{"formula": "SnSi4C5", "sg": "P3m1", "xc": "GFN1-xTB (tight binding)", "electron effective mass [mₑ]": 0.75}
{"formula": "ScAlO3", "sg": "R3c", "case": "+2% uniaxial strain along [1-100]", "xc": "r2SCAN", "remark": "doubtful", "electron effective mass [mₑ]": 5.30}
{"formula": "21R-SiC", "case": "ε_biax = -1% in the (0001) plane", "observed": "unstrained SiC (alpha, wurtzite, P63mc): electron mass 0.6 m_e (300 K)", "xc": "PBEsol", "electron effective mass [mₑ]": 0.50}
{"formula": "BiSbSTe2", "sg": "R3m", "case": "+2% biaxial strain in the (0001) plane, other dimensions held", "xc": "LDA", "remark": "doubtful: the gap is so narrow that the bands may be inverted", "electron effective mass [mₑ]": 0.12}